Calculated properties

Task: estimate the HISS result for O_i near the a-ZrO₂/a-Al₂O₃ interface (1.2 Å into the amorphous Al2O3 from interface 2, bonded to 1 Al + 1 O + 1 Zr at charge 0, bonded to 2 Al + 1 Zr at charge -2) (remark: one site in one model; the defect moves or rebonds away from this site; not converged with the cell's size; its depth differs with its charge; the same calculation in HSE06 missed its lab check).
Answer: transition level above valence band of amorphous ZrO2 (0/-2) 2.68 eV